Simulation summary

formula, space group, system, functional, remark, result
GaIn5As4Sb2, Pmm2, "neutral indium vacancy (V_{In}) (site 4 of 5), 24-atom simulation cell", PBEsol+D3(BJ), -, calculated gap between filled and empty levels 0.000 eV
GaIn3PSb3, Cm, "(010) slab, 6.6 Å thick", GGA-PBEsol, -, electron affinity 4.6 eV
CuAuPt4, P4/mmm, "(110) slab, 9.8 Å thick", r²SCAN, -, calculated band gap 0.0 eV
Mn2IrCo2NiGa2, P-4m2, "Fe substituting for Ni, 1 in 4", GGA-PBEsol, -, substitution energy 0.4 eV
half-Heusler IrTiAs, F-43m, "substitutional germanium impurity at the arsenic site (Ge_{As}), 1 out of 16", r²SCAN, -, lattice constant a 5.903 Å; mean distance from the doped site to its 4 nearest neighbours 2.567 Å; change in volume per atom 0.088 %
Fe9HfSc2, R-3m, -, GGA-PBEsol, -, density of states within about 0.4 eV of the Fermi level 0.999 states/eV per atom; spin polarisation near the Fermi level -4.52 %; largest spin moment on one atom 1.693 μB
HgPtCs2Br6, I4/mmm, "(100) slab, 15.6 Å thick", SCAN+rVV10, doubtful: it includes the strain energy of another functional's geometry, surface energy 0.2 J/m2
GeSi3, P-4m2, "neutral Si vacancy (site 5 of 5), 48-atom cell", r²SCAN, -, mean outward shift of the defect site's first shell of neighbours -0.069 Å; largest shift of a host atom 0.097 Å
AlAgS2, P3m1, "substitutional ruthenium impurity at the silver site (Ru_{Ag}), 1 out of 9", r²SCAN, -, net spin moment of the cell 3 μB; largest spin moment on one atom 1.996 μB
CuAsSe2, Pnma, "sheet, number of layers: 1", optB86b-vdW, -, work function 4.6 eV
Ga5Mn2, P4/mbm, "(100) slab, 8.7 Å thick", r²SCAN, -, work function 4.2 eV
RuNb2, I4/mmm, -, PBEsol+DMFT, -, calculated band gap 0.0 eV
wurtzite CuH, -, -, HSE, -, calculated band gap 1.6 eV
scheelite-type MoCaO4, -, "substitutional tantalum impurity at the molybdenum site (Ta_{Mo}), 1 out of 8", r²SCAN, -, net spin moment of the cell 1 μB; largest spin moment on one atom 0.142 μB
IrNiCu2, P4mm, "(110) surface, 9.2 Å film", GGA-PBEsol, -, work function 5.1 eV
USiSe, I4/mmm, -, GGA-PBEsol, -, density of states within about 0.4 eV of the Fermi level 1.684 states/eV per atom; spin polarisation near the Fermi level 58.21 %; largest spin moment on one atom 1.381 μB
PbTi2Ba3O9, P-3m1, "neutral lead-on-titanium antisite (Pb_{Ti}), pure-element reservoirs, 30-atom supercell", optB88-vdW, doubtful: it includes the strain energy of another functional's geometry, formation energy 9.2 eV
Rh2AgSn4, R-3m, "(10-11) surface, 10.9 Å film", HSE, -, work function 4.4 eV
L12 Rh3V, -, "substitutional yttrium impurity at the vanadium site (Y_{V}), 1 out of 8", HSE, -, substitution energy -0.3 eV
pyrite-type SiN2, -, "substitutional sodium impurity at the silicon site (Na_{Si}), 1 out of 16", GGA-PBEsol, -, calculated widest gap near the Fermi level 4.549 eV; calculated gap between filled and empty levels 0.000 eV
Ni3GeSe4, I-42m, "neutral native selenium interstitial (Se_{i}), pure-element reservoirs, 32-atom supercell", r²SCAN, "doubtful: the cells may differ in a second way, such as a distortion that only some of them made, so their differences needn't come from the stated change", formation energy 0.9 eV
Sc4BBrCl4, C2/m, "(010) surface, 7.1 Å film", HSEsol, doubtful, electron affinity 2.4 eV
AuIn, Pm-3m, -, HSE, -, density of states within about 0.4 eV of the Fermi level 0.380 states/eV per atom
Mg2ZnSb2, P3m1, "neutral Mg-on-Zn antisite, 45-atom cell", r²SCANh, doubtful, calculated widest gap near the Fermi level 0.640 eV; calculated gap between filled and empty levels 0.640 eV
VNbTi, P4/nmm, "(110) slab, 4.5 Å thick", SCAN+rVV10, -, calculated band gap 0.0 eV
VTlCs2Se4, I-42m, -, DFT-LDA, -, calculated band gap 1.5 eV
W4Mo5, I4/mmm, -, v2-sregTM, -, density of states within about 0.4 eV of the Fermi level 0.578 states/eV per atom
Au6Pd2Cr, C2/m, "(001) slab, 12.1 Å thick", r²SCAN, not the ground state, mean distance to the nearest neighbour 2.799 Å; distance between the film's outermost nuclei 10.16 Å; shortest distance between two atoms 2.759 Å
CuMgCa, Pbcm, "substitutional aluminum impurity at the magnesium site (Al_{Mg}), 1 out of 8", PET-OMAD-S (machine-learned potential), -, substitution energy -0.5 eV
MgNi6Ge6, P6/mmm, "(10-11) surface, 3.8 Å film", HSE, -, work function 4.6 eV
Mn2CdBr6, C2/m, -, r²SCAN+rVV10, doubtful, mean electron effective mass 1.54 m_e
V3TaTi4Si8, Pmm2, "neutral titanium vacancy (Vac_{Ti}) (site 3 of 4), pure-element reservoirs, 32-atom supercell", rev-vdW-DF2, doubtful: it includes the strain energy of another functional's geometry, formation energy 1.9 eV